Within r²SCAN+rVV10, the reaction S-S + HCl → S-Cl + H-S of one molecule with one S-S bond in amorphous-phase GeS$_{2}$ (at one 2.06 Å bond picked as typical, with the attacked S bonded to 1 S and 1 Ge, and the leaving S to 1 S and 1 Ge at an angle of 94° to the bond) (remark: not checked against measurements; a learned potential made the glass) is found to have a ΔE(free molecule + empty glass → pre-reaction complex) of -0.33 eV.

The reaction Si-O + HBr → Si-Br + H-O of one molecule with one Si-O bond in OSG (SiCOH) with one methyl group per three Si atoms (modeled as Si$_{30}$C$_{10}$O$_{55}$H$_{30}$) (at one 1.63 Å bond picked for a low product, with the attacked Si bonded to 3 O and 1 C, and the leaving O to 2 Si at an angle of 151° to the bond) was studied in r²SCAN+rVV10 (remark: not checked against measurements; the glass is a bond-switching model), where its ΔE(free molecule + empty glass → pre-reaction complex) equals 0.06 eV.

The reaction Si-N + HBr → Si-Br + H-N of one molecule with one Si-N bond in amorphous silicon nitride with excess silicon and 13 at.% incorporated H (SiN:H, simulated as Si$_{52}$N$_{56}$H$_{16}$) (at one 1.74 Å bond picked for a low transition state and for a low product, with the attacked Si bonded to 2 N and 2 Si, and the leaving N to 1 H and 2 Si at angles of 113° and 138° to the bond) was studied in r²SCAN on r²SCAN+rVV10 geometries (remark: not checked against measurements; the glass is a bond-switching model), where its ΔE(free molecule + empty glass → pre-reaction complex) equals 0.02 eV.

Within PBE0-D3(BJ) on r²SCAN+rVV10 geometries, the reaction Na-O + H2 → Na-H + H-O of one molecule with one Na-O bond in amorphous Na2Si2O5 (at one 2.41 Å bond picked for a low transition state, with the attacked Na bonded to 4 O, and the leaving O to 1 Si and 4 Na at angles of 76°, 89°, 112° and 137° to the bond) (remark: not checked against measurements; a learned potential made the glass; the search is unsure in glasses with a metal) is found to have a ΔE(free molecule + empty glass → pre-reaction complex) of 0.09 eV.

Within r²SCAN+rVV10, the reaction Si-N + CH3OH → Si-OCH3 + H-N of one molecule with one Si-N bond in amorphous Si$_{40}$O$_{40}$N$_{18}$C$_{10}$H$_{14}$ cell representing SiOCN with 11 at.% H (at one 1.78 Å bond picked as typical, with the attacked Si bonded to 1 O, 2 N and 1 C, and the leaving N to 3 Si at angles of 109° and 126° to the bond) (remark: not checked against measurements; the glass is a bond-switching model) is found to have a ΔE(free molecule + empty glass → pre-reaction complex) of -0.25 eV.

The reaction Si-OH + CH3OH → Si-OCH3 + H2O of one molecule with one Si-OH bond in a-SiO$_{2}$ (1 OH per 6 Si, Si$_{36}$O$_{75}$H$_{6}$ supercell) (at one 1.61 Å bond picked as typical, with the attacked Si bonded to 4 O, and the leaving O to 1 H and 1 Si at an angle of 122° to the bond) was studied in r²SCAN on r²SCAN+rVV10 geometries (remark: not checked against measurements; the glass is a bond-switching model), where its ΔE(free molecule + empty glass → pre-reaction complex) equals 0.20 eV.

The reaction Zn-O + H2 → Zn-H + H-O of one molecule with one Zn-O bond in amorphous-phase Zn$_{2}$SiO$_{4}$ (at one 2.07 Å bond picked as typical, with the attacked Zn bonded to 5 O, and the leaving O to 1 Si and 3 Zn at angles of 96°, 117° and 121° to the bond) was studied in rev-vdW-DF2 on r²SCAN+rVV10 geometries (remark: not checked against measurements; a learned potential made the glass; the search is unsure in glasses with a metal), where its ΔE(free molecule + empty glass → pre-reaction complex) equals 0.88 eV.

The reaction Ca-O + H2 → Ca-H + H-O of one molecule with one Ca-O bond in amorphous-phase CaMgSi$_{2}$O$_{6}$ (at one 2.36 Å bond picked as typical, with the attacked Ca bonded to 6 O, and the leaving O to 1 Si, 1 Mg and 1 Ca at angles of 104° and 129° to the bond) was studied in PBE0-D3(BJ) on r²SCAN+rVV10 geometries (remark: not checked against measurements; a learned potential made the glass; the search is unsure in glasses with a metal), where its ΔE(free molecule + empty glass → pre-reaction complex) equals -0.06 eV.

Within r²SCAN+rVV10, the reaction Ge-O + HBr → Ge-Br + H-O of one molecule with one Ge-O bond in amorphous-phase GeO$_{2}$ (at one 1.75 Å bond picked as typical, with the attacked Ge bonded to 4 O, and the leaving O to 2 Ge at an angle of 135° to the bond) (remark: not checked against measurements; a learned potential made the glass) is found to have a ΔE(free molecule + empty glass → pre-reaction complex) of -0.46 eV.

Within rev-vdW-DF2 on r²SCAN+rVV10 geometries, the reaction Si-Si + H2S → Si-SH + H-Si of one molecule with one Si-Si bond in hydrogenated amorphous silicon carbide (SiC:H) with 42% H (modelled as Si40C44H60) (at one 2.39 Å bond picked for a low product, with the attacked Si bonded to 2 C and 2 Si, and the leaving Si to 1 H, 2 C and 1 Si at angles of 98°, 116° and 116° to the bond) (remark: not checked against measurements; the glass is a bond-switching model) is found to have a ΔE(free molecule + empty glass → pre-reaction complex) of 0.42 eV.

Within PBE0-D3(BJ) on r²SCAN+rVV10 geometries, the reaction Ga-O + NH3 → Ga-NH2 + H-O of one molecule with one Ga-O bond in amorphous-phase InGaZnO$_{4}$ (at one 2 Å bond picked for a low transition state, with the attacked Ga bonded to 5 O, and the leaving O to 2 Ga and 2 In at angles of 93°, 100° and 121° to the bond) (remark: not checked against measurements; a learned potential made the glass; other bonds change too; the search is unsure in glasses with a metal) is found to have a ΔE(free molecule + empty glass → pre-reaction complex) of -0.85 eV.

Within PBE0-D3(BJ) on r²SCAN+rVV10 geometries, the reaction Si-O + H2S → Si-SH + H-O of one molecule with one Si-O bond in amorphous HfSiO4 (at one 1.63 Å bond picked for a low transition state, with the attacked Si bonded to 4 O, and the leaving O to 1 Si and 1 Hf at an angle of 121° to the bond) (remark: not checked against measurements; a learned potential made the glass; other bonds change too; the search is unsure in glasses with a metal) is found to have a ΔE(free molecule + empty glass → pre-reaction complex) of -0.64 eV.

Within PBE0-D3(BJ) on r²SCAN+rVV10 geometries, the reaction Hf-O + H2 → Hf-H + H-O of one molecule with one Hf-O bond in amorphous-phase HfAl$_{2}$O$_{5}$ (at one 1.93 Å bond picked for a low transition state, with the attacked Hf bonded to 7 O, and the leaving O to 2 Hf at an angle of 150° to the bond) (remark: not checked against measurements; a learned potential made the glass; the search is unsure in glasses with a metal) is found to have a ΔE(free molecule + empty glass → pre-reaction complex) of 0.49 eV.

The reaction Sr-O + H2 → Sr-H + H-O of one molecule with one Sr-O bond in amorphous-phase SrTiO$_{3}$ (at one 2.55 Å bond picked for a low transition state, with the attacked Sr bonded to 8 O, and the leaving O to 2 Ti and 2 Sr at angles of 99°, 118° and 155° to the bond) was studied in r²SCAN+rVV10 (remark: not checked against measurements; a learned potential made the glass; other bonds change too; the search is unsure in glasses with a metal), where its ΔE(free molecule + empty glass → pre-reaction complex) equals 0.30 eV.